Calculated properties

With HSE12s+SOC, we obtain for a (101)-oriented surface of KTlSe2 [I4/mcm] (13.2 Å thick film) (remark: doubtful: it includes the strain energy of another functional's geometry) a surface energy σ of 0.31 J/m2.
Calculations on Va_N^{0} (site 4 of 6) in Ti2N2O [P1] (30-atom supercell, referenced to the pure elements) with MACE-MPA-0+D3(BJ) (machine-learned potential) yield a defect formation energy of 0.76 eV.
Calculations on a (10-10)-oriented surface of Zr3Pt2PdZn3 [P-62m] (6.2 Å thick film) with GGA-PBEsol yield an electron work function of 3.88 eV.
With r²SCAN, we obtain for Zn_Ru in CsCl-type ruthenium monosilicide [Pm-3m] (substituted fraction x = 1/16) a unit cell dimension a of 2.920 Å, a doped-site bond distance d_avg, averaged over the 8 nearest neighbours of 2.556 Å and a volume change per atom of 0.662 %.
Calculations on CoPSe (cobalt phosphoselenide) [P21/c] with BEEF-vdW (remark: doubtful: it includes the strain energy of another functional's geometry) yield a heat of formation of -0.38 eV per atom.
Calculations on LuNiIn2 [Cmcm] with r²SCAN yield an elastic Debye temperature θD of 267.9 K.
Calculations on Ni_Pd (site 2 of 3) in Pd3Bi2S2 [C2/m] (substituted fraction x = 1/12) with HSE yield a DOS within ~0.4 eV of EF of 0.233 states/eV per atom.
With r²SCAN, we obtain for Pt3AuPd2Cu6 [I4mm] a DOS within ~0.4 eV of EF of 0.709 states/eV per atom and a Pt2PdCu3–Au2PdCu3 mixing energy (P4/mmm endmembers as reference) of -6.003 meV atom⁻¹.
Calculations on a (100)-oriented surface of ordered Cd0.8Zn0.2S0.8Te0.2 [I-4m2] (6.2 Å thick film) with LDA (remark: doubtful: it includes the strain energy of another functional's geometry) yield a surface energy σ of 0.50 J/m2.
With vdW-DF, we obtain for a neutral In vacancy (site 1 of 3) in In5GaSb6 [P2] (24-atom cell, from the pure elements) a defect formation energy of 2.17 eV.
Calculations on a (010)-oriented surface of Ta2Se3 [P21/m] (10.1 Å thick film) with HSE yield an ionization potential (IP) of 4.80 eV.
With v2-sregTM, we obtain for a (100)-oriented surface of CeIrGe3 [I4mm] (4.4 Å thick film) (remark: doubtful) an electron work function of 4.50 eV.
Calculations on Ba6Ni5O15 [R32] with PBEsol+U yield a highest spin moment of any atom of 1.719 μB.
Calculations on a (100)-oriented surface of Zr6MoRh [I4/mmm] (11.6 Å thick film) with WC yield an electron work function of 3.49 eV.
With r²SCAN, we obtain for Fe3Pd5 [Cmmm] a unit cell dimension a of 7.604 Å, a unit-cell parameter b of 7.789 Å and a length of lattice vector c of 3.803 Å.
Calculations on Va_Zn^{0} in VRu2Zn [P4/mmm] (32-atom supercell, referenced to the pure elements) with r²SCAN yield a defect formation energy of 2.80 eV.
Calculations on Ge_i^{0} in Zn3In2Ge3N8 [Cmm2] (supercell size: 32 atoms) with GGA-PBEsol yield a DOS within ~0.4 eV of EF of 0.134 states/eV per atom.
With r²SCAN, we obtain for InMn2Rh3 [P4/mmm] a DOS within ~0.4 eV of EF of 0.643 states/eV per atom, a spin polarization near the Fermi level of 51.75 % and a highest spin moment of any atom of 3.876 μB.
Calculations on Cs3AgAuI [C2/c] with r²SCAN (remark: doubtful) yield a hole effective mass (harmonic mean over directions) of 1.191 m_e.
Calculations on P_O in KO2Cl [Cmcm] (dopant: P, 12.5%) with r²SCAN yield a net magnetic moment of the simulation cell (spin only) of 1 μB and a highest spin moment of any atom of 0.314 μB.
With r²SCAN, we obtain for a sheet of BiInTe3 [P21/m] (1 layer) a calculated smallest valence-to-conduction band gap at the same k-point of 0.922 eV.
With HISS+SOC, we obtain for a (110)-oriented surface of ordered PbS0.25Se0.5Te0.25 [P4/mmm] (9.2 Å thick film) an E_vac − E_CBM of 4.38 eV.
Calculations on a (100)-oriented surface of Sc2Pt5Zn [Pbam] (5.6 Å thick film) with HSEsol yield a calculated band gap of 0.00 eV.
Calculations on a (010)-oriented surface of NiAu5Cu6 [Cmmm] (5.8 Å thick film) with r2SCAN+rVV10 yield an electron work function of 4.90 eV.